First-principles data

At the MGGAC level, CaMg2Au2 (space group P2/m) shows a density of states within about 0.4 eV of the Fermi energy of 0.433 states/eV per atom.
At the r2SCAN level, the Cs2BaI4 (0 1 0) surface (space group C2/m, #12) (7.6 Å thick layer) shows an electron affinity of 2.0 eV.